## AsGa (No. 216), (110) antiphase boundary, offset in-plane from the ideal structure, free-hole density n_h = 10×10²⁰/cm³
r2SCAN results
remark: not checked against measurements
planar fault energy: 414 mJ/m²

## Pt (Fm-3m), intrinsic stacking fault on (111), under 2% compressive biaxial strain in the plane
LDA on r²SCAN geometries results
remark: not checked against measurements
planar fault energy: 248 mJ/m²